{"compound": "(110) ZrTi4Co surface", "space_group": "P4/mmm", "system": "4.2 Å thick film", "method": "r²SCAN", "γ_surf [J m⁻²]": 1.7}
{"compound": "Ti3TaAl8", "space_group": "Amm2", "system": "Ag substituting for Ti (site 1 of 3), 1 in 9", "method": "r²SCAN", "unit cell dimension a [Å]": 8.021, "lattice constant b [Å]": 3.917, "lattice constant c [Å]": 12.08, "⟨dNN⟩ (dopant site, 12-fold coordination) [Å]": 2.833, "atomic volume change ΔΩ/Ω0 [%]": 0.476}
{"compound": "AlIn2Ga3PAs5", "space_group": "R3", "method": "rSCAN", "heat of formation [eV atom⁻¹]": -0.4}
{"compound": "TaRhNiCu", "space_group": "I-4m2", "system": "rhodium-site ruthenium (Ru_Rh), doped with 20% ruthenium", "method": "HSE", "average DOS within approximately ±0.4 eV of the Fermi level [states/eV per atom]": 0.372}
{"compound": "La3BiIn4O12", "space_group": "Pm", "method": "MACE-MPA-0 (machine-learned potential)", "polycrystalline transverse sound velocity [km/s]": 2.716, "ΘD (elastic) [K]": 372.7}
{"compound": "Ba5SnGe2", "space_group": "Fmmm", "system": "barium-site rubidium (Rb_Ba) (14-fold site), on 1 of 20 sublattice sites", "method": "r²SCAN", "substitution energy E_sub [eV]": 0.7}
{"compound": "TaSn2S2Se4", "space_group": "P3m1", "system": "neutral selenium on the sulfur site (Se_S) (next to 3 Sn), 36-atom cell, chemical potentials of the pure elements", "method": "SCAN+rVV10", "remark": "doubtful: it includes the strain energy of another functional's geometry", "energy of formation [eV]": 0.3}
{"compound": "(111) WMo surface", "space_group": "Fd-3m", "system": "10.9 Å thick film", "method": "GGA-PBEsol", "γ_surf [J m⁻²]": 3.7}
{"compound": "Sr9YAg4Zn2", "space_group": "Cm", "system": "far pair", "method": "r2SCAN+SOC", "average DOS within approximately ±0.4 eV of the Fermi level [states/eV per atom]": 0.820}
{"compound": "SiSe2", "space_group": "P-4m2", "system": "two-dimensional structure, thickness of 2 layers", "method": "SCAN+rVV10", "cleavage energy [J m⁻²]": 0.2}
{"compound": "AuAlClBr3", "system": "bromine-site selenium (Se_Br) (site 2 of 3) in a sheet, on 1 of 18 sublattice sites", "method": "HSEsol", "remark": "doubtful", "ionization potential [eV]": 7.6}
{"compound": "Sr2Rh5Ge4", "space_group": "Fmmm", "method": "GGA-PBEsol", "average DOS within approximately ±0.4 eV of the Fermi level [states/eV per atom]": 0.388}
{"compound": "HPb2PF10", "space_group": "P-1", "system": "fluorine-site oxygen (O_F) (site 3 of 5), doped with 5% oxygen", "method": "DFT-LDA", "cell spin magnetic moment [Bohr magnetons]": 1, "maximum local spin moment [Bohr magnetons]": 0.906}
{"compound": "Mg5Zr4", "space_group": "I4/mmm", "method": "EAM (force field)", "bulk modulus B [GPa]": 81}
{"compound": "Mg2Au2Ag", "space_group": "P4/mbm", "system": "neutral gold on the magnesium site (Au_Mg), 30-atom cell, chemical potentials of the pure elements", "method": "r²SCAN", "energy of formation [eV]": 1.1}
{"compound": "SrCa2Pt9", "space_group": "C2/m", "system": "calcium-site magnesium (Mg_Ca), on 1 of 6 sublattice sites", "method": "PET-MAD-S 1.6 (machine-learned potential)", "substitution energy E_sub [eV]": 1.3}